{"formula": "LiMgAuSn", "sg": "F4̄3m, #216", "case": "r2SCAN-optimized geometry", "xc": "r2SCAN + spin-orbit coupling", "remark": "the lattice has imaginary phonons at 295 K in one or more functionals", "mean Fermi velocity [×10⁵ m/s]": 8.92}
{"formula": "Re₂P", "sg": "Pnma, #62", "case": "geometry optimized at the r²SCAN level, axis convention b < a < c", "xc": "r2SCAN + spin-orbit coupling", "mean Fermi velocity [×10⁵ m/s]": 4.71}
{"formula": "PtPb2", "sg": "I4/mcm", "case": "r2SCAN structure", "xc": "r2SCAN", "mean Fermi velocity [×10⁵ m/s]": 7.90}
{"formula": "A15 V₃Ir", "sg": "Pm3̄n, #223", "case": "r2SCAN-optimized geometry", "xc": "HSE06", "mean Fermi velocity [×10⁵ m/s]": 5.95}
{"formula": "Li₂Pt", "sg": "P6/mmm, #191", "case": "r2SCAN-optimized geometry", "xc": "r2SCAN + spin-orbit coupling", "remark": "the lattice has imaginary phonons at 295 K in one or more functionals", "mean Fermi velocity [×10⁵ m/s]": 8.88}
{"formula": "PtSbS", "sg": "P2₁3, #198", "case": "r2SCAN-optimized geometry", "xc": "PBEsol", "mean Fermi velocity [×10⁵ m/s]": 3.83}
{"formula": "Ta3Ni2Si", "sg": "Fd-3m", "case": "r2SCAN structure", "xc": "r2SCAN", "mean Fermi velocity [×10⁵ m/s]": 1.52}
{"formula": "Lu₃Cu₄Si₄", "sg": "Immm, #71", "case": "crystal structure from r²SCAN, cell edges a, b, c in order of increasing length", "xc": "r2SCAN", "mean Fermi velocity [×10⁵ m/s]": 6.32}
{"formula": "Sc₂Pt₃Si₂", "sg": "Pbam, #55", "case": "r2SCAN-relaxed structure, c < a < b", "xc": "PBEsol", "mean Fermi velocity [×10⁵ m/s]": 3.53}
{"formula": "B2 CaCd", "case": "r2SCAN-optimized geometry", "xc": "r2SCAN", "mean Fermi velocity [×10⁵ m/s]": 9.07}
{"formula": "C14 SrMg2", "sg": "P63/mmc", "case": "r2SCAN structure", "xc": "PBEsol", "mean Fermi velocity [×10⁵ m/s]": 5.07}
{"formula": "L12 YIn₃", "case": "r2SCAN-optimized geometry", "xc": "r2SCAN", "mean Fermi velocity [×10⁵ m/s]": 9.68}
{"formula": "LaPt", "sg": "Cmcm", "case": "r2SCAN structure, axes a < c < b", "xc": "r2SCAN", "mean Fermi velocity [×10⁵ m/s]": 6.39}
{"formula": "MgRh6P4", "sg": "P-6m2", "case": "r2SCAN structure", "xc": "PBEsol", "mean Fermi velocity [×10⁵ m/s]": 3.16}
{"formula": "Y₃Ge₅", "sg": "Fdd2, #43", "case": "relaxed using the r2SCAN functional, a the shortest axis and b the longest", "xc": "HSE06", "mean Fermi velocity [×10⁵ m/s]": 5.06}
{"formula": "BaMg₂Sn₂", "sg": "P4/nmm, #129", "case": "r2SCAN-optimized geometry", "xc": "HSE06", "mean Fermi velocity [×10⁵ m/s]": 10.3}
{"formula": "Sc₃Cu₄Ge₄", "sg": "Immm, #71", "case": "crystal structure from r²SCAN, cell edges a, b, c in order of increasing length", "xc": "r2SCAN", "mean Fermi velocity [×10⁵ m/s]": 5.96}
{"formula": "BaPt₂Cd₄", "sg": "P4₂/mnm, #136", "case": "r2SCAN-optimized geometry", "xc": "LAK", "mean Fermi velocity [×10⁵ m/s]": 8.18}
{"formula": "LuAlB4", "sg": "Cmmm", "case": "r2SCAN structure, axes c < a < b", "xc": "r2SCAN", "mean Fermi velocity [×10⁵ m/s]": 8.56}
{"formula": "Zr5Sb3P", "sg": "P63/mcm", "case": "r2SCAN structure", "xc": "LAK", "mean Fermi velocity [×10⁵ m/s]": 3.46}
{"formula": "fluorite-type PtGa₂", "sg": "Fm3̄m, #225", "case": "r2SCAN-optimized geometry", "xc": "r2SCAN", "mean Fermi velocity [×10⁵ m/s]": 11.9}
{"formula": "Sr5Al9", "sg": "R-3m", "case": "r2SCAN structure", "xc": "r2SCAN + spin-orbit coupling", "mean Fermi velocity [×10⁵ m/s]": 5.22}
{"formula": "YAl2Ge2", "sg": "P-3m1", "case": "r2SCAN structure", "xc": "PBEsol", "mean Fermi velocity [×10⁵ m/s]": 8.01}
{"formula": "vulcanite CuTe", "sg": "Pmmn", "case": "r2SCAN structure, axes a < b < c", "xc": "LAK", "remark": "without dispersion, so weakly bound layers or chains may lie too far apart; the lattice has imaginary phonons at 295 K in one or more functionals", "mean Fermi velocity [×10⁵ m/s]": 9.28}